First-principles data

At the HSE06+D3 level, In2GeSiSe2 in R3m shows a net spin moment of 0.00 μB/atom.
At the DFT (r2SCAN) level, CrFeB8 in P21/c shows a net spin moment of 0.00 μB/atom.
According to HSE06+D3, hexagonal ordered W₀.₂₅Mo₀.₇₅Se₂ in No. 187 has a net spin moment of 0.00 μB/atom.
At the rev-vdW-DF2 level, TiSeS2 in P21/m shows a net spin moment of 0.00 μB/atom.
According to r2SCAN+rVV10, monoclinic AsSe in No. 14 has a net spin moment of 0.00 μB/atom.
At the r2SCAN+U level, tetragonal NiNb₂O₆ in No. 136 shows a net spin moment of 0.00 μB/atom.
At the r2SCAN+rVV10 level, orthorhombic BaAu₂SnS₄ in No. 23 shows a net spin moment of 0.00 μB/atom.
According to DFT (r2SCAN), Cs2HgPdF6 in Fm-3m has a net spin moment of 0.00 μB/atom.
According to hybrid DFT (HSE06), tetragonal GaAlTeO₆ in No. 113 has a net spin moment of 0.00 μB/atom.
According to DFT (r2SCAN), tetragonal Al₂SbTe in No. 123 has a net spin moment of 0.00 μB/atom.
According to DFT (r2SCAN), tetragonal V₅ReSi₂ in No. 115 has a net spin moment of 0.00 μB/atom.
At the DFT (r2SCAN) level, Be2GaF7 in R-3 shows a net spin moment of 0.00 μB/atom.
At the hybrid DFT (HSE06) level, tetragonal Cs₂Hg₂Cd₄Te₇ in No. 102 shows a net spin moment of 0.00 μB/atom.
At the r2SCAN+U level, BaMn2O3 in Immm shows a net spin moment of 0.00 μB/atom.
According to DFT (r2SCAN), orthorhombic Mo₅B₆ in No. 65 has a net spin moment of 0.00 μB/atom.
According to r2SCAN+rVV10, hexagonal ZrNi₂Be₃ in No. 191 (remark: the magnetic order is undecided) has a net spin moment of 0.05 μB/atom.
According to hybrid DFT (HSE06), zinc-blende AlSb has a net spin moment of 0.00 μB/atom.
According to DFT (r2SCAN), orthorhombic ZnBeO₂ in No. 33 has a net spin moment of 0.00 μB/atom.
At the DFT (r2SCAN) level, tetragonal TaWB₂ in No. 119 shows a net spin moment of 0.00 μB/atom.
According to DFT (r2SCAN), DyZnGa in P63mc (remark: 4f moments left out) has a net spin moment of 0.00 μB/atom.
At the DFT (r2SCAN) level, half-Heusler HfCoBi in No. 216 shows a net spin moment of 0.00 μB/atom.
At the r2SCAN+rVV10 level, W3Si4O8S6 in P-1 shows a net spin moment of 0.00 μB/atom.
At the DFT (r2SCAN) level, tetragonal TiPt₅Zn₂ in No. 123 shows a net spin moment of 0.00 μB/atom.
At the r2SCAN+rVV10 level, CsRb2TaTe4 in Pnma shows a net spin moment of 0.00 μB/atom.
At the r2SCAN+rVV10 level, triclinic In₂Sb(PF₆)₂Cl₃ in No. 1 shows a net spin moment of 0.00 μB/atom.
At the r2SCAN+rVV10 level, rhombohedral TlHoSe₂ in No. 166 (remark: 4f moments left out) shows a net spin moment of 0.00 μB/atom.
According to DFT (r2SCAN), tetragonal Ca₃YCu₄O₈ in No. 139 has a net spin moment of 0.00 μB/atom.
According to r2SCAN+rVV10, Ra6BaIr2Te2 in P-3m1 has a net spin moment of 0.00 μB/atom.
According to r2SCAN+rVV10, Na6Zn5Mo11N22 in P3m1 (remark: the magnetic order is undecided) has a net spin moment of 0.00 μB/atom.
According to r2SCAN+rVV10, cubic Cs₃VTe₄ in No. 198 has a net spin moment of 0.00 μB/atom.
At the DFT (r2SCAN) level, orthorhombic Mg₂Si₅O₁₂ in No. 51 shows a net spin moment of 0.00 μB/atom.
According to hybrid DFT (HSE06), rhombohedral Ca₂BC₃O₅N₃ in No. 146 has a net spin moment of 0.00 μB/atom.